{"formula": "Mo_W in free-standing monolayer 2H-WSe2", "xc": "r2SCAN+rVV10", "remark": "a lower bound, as the guest's own compounds aren't counted; not checked against measurements", "neutral dopant formation energy in W-rich conditions with bcc Mo as the dopant reference [eV]": -0.44, "neutral dopant formation energy in Se-rich conditions with bcc Mo as the dopant reference [eV]": -2.06}
{"formula": "N on S's site in free-standing monolayer WS2 (2H) under 4% biaxial tension", "xc": "rev-vdW-DF2", "remark": "a lower bound, as the guest's own compounds aren't counted; not checked against measurements", "E_form of the neutral defect, W-rich, N reference: N2 gas [eV]": 0.64, "E_form of the neutral defect, S-rich, N reference: N2 gas [eV]": 1.81}
{"formula": "I_Te in free-standing monolayer 2H-MoTe2", "xc": "rev-vdW-DF2", "remark": "a lower bound, as the guest's own compounds aren't counted; not checked against measurements", "uncharged-defect formation energy (Mo-rich, μ_I from solid I) [eV]": 0.95, "uncharged-defect formation energy (Te-rich, μ_I from solid I) [eV]": 1.21}
{"formula": "Se_S in free-standing monolayer 2H-MoS2", "xc": "HSE", "remark": "not checked against measurements", "ΔH_f for q = 0 with solid Se and α-S as reservoirs [eV]": 0.31}
{"formula": "B-site Al substitutional in a freestanding hexagonal BN sheet", "xc": "rev-vdW-DF2", "remark": "depends on the cell's size; not checked against measurements", "formation energy when neutral (from fcc Al and α-B) [eV]": 2.54}
{"formula": "(NH2)_Se in free-standing monolayer 2H-MoSe2", "xc": "HSE", "remark": "not checked against measurements", "formation energy when neutral (from N2 gas, H2 gas and solid Se) [eV]": 1.34}